Calculated properties

According to LAK + defect scattering theory, a substitutional magnesium impurity at the aluminum site in Al3Sc (scandium trialuminide) [Pm-3m] (remark: not checked against measurements) has a dρ_0/dc (c → 0) of 1.92 μΩ cm per at.%.
At the RPBE + defect scattering theory level, an interstitial boron atom in CuAl2 (copper dialuminide) [I4/mcm] (remark: not checked against measurements) shows a Tr(Δρ0)/(3c) (c → 0) of 5.42 μΩ cm per at.%.
At the LAK + defect scattering theory level, the lanthanum self-interstitial in LaSi2 (lanthanum disilicide) [I4_1/amd] (remark: not checked against measurements; less reliable, as a host atom has left its site) shows a Tr(Δρ0)/(3c) (c → 0) of 45.0 μΩ cm per at.%.
According to PBEsol + defect scattering theory, a substitutional niobium impurity at the silicon site in NiSi (nickel monosilicide) [Pnma] (remark: not checked against measurements) has a Tr(Δρ0)/(3c) (c → 0) of 35.4 μΩ cm per at.%.
According to LAK + defect scattering theory, C on Si's site in Hf2Si [I4/mcm] (remark: not checked against measurements) has a Tr(Δρ0)/(3c) (c → 0) of 7.07 μΩ cm per at.%.
At the r2SCAN + defect scattering theory level, tellurium at a substitutional site in Rh (metallic rhodium) [Fm-3m] shows a dρ_0/dc (c → 0) of 3.80 μΩ cm per at.%.
At the r2SCAN + defect scattering theory level, Co on Al's site in Al3Zr [I4/mmm] (the 4c Al site, D023 structure) (remark: not checked against measurements; the functionals differ widely) shows a Tr(Δρ0)/(3c) (c → 0) of 12.6 μΩ cm per at.%, a dρ_0,a/dc (c → 0) of 8.60 μΩ cm per at.% and a residual resistivity increase per at.% of defects along [001], dilute limit of 20.7 μΩ cm per at.%.
According to PBEsol + defect scattering theory, a substitutional boron impurity at the silicon site in CoSi (cobalt monosilicide) [P2_13] (remark: not checked against measurements; only the initial slope, as a whole at.% may add far less; may not be converged with the cell's size) has a dρ_0/dc (c → 0) of 58.3 μΩ cm per at.%.